* a free-standing (001) film of 6 cation layers cut from tetragonal (P42/nmc) Hf0.5Zr0.5O2, indexed on a 3.6 × 3.6 × 5.2 Å cell, Hf and Zr in alternate planes, with 4 H2O taken up on each face per 26 Å² cell: LDA on r²SCAN+rVV10 geometries (remark: the same calculation in r2SCAN+rVV10 missed its lab check; it may have no barrier to the lower form; only metastable) surface energy γ (mean of both faces, relative to the crystal and free H2O at 0 K) -1.76 J m-2